DFT results

- trigonal Ga3AlN4 (gallium aluminum nitride) (space group P3m1), +1.2% biaxial strain in the (0001) plane: r²SCAN cell volume per atom 11.4 Å³/atom
- monoclinic Ba4PtP (barium platinum phosphide) (space group P2/m), +1% biaxial strain in the (010) plane, other dimensions held: HSE lowest zone-center optical phonon frequency (negative if imaginary) 46.52 cm^-1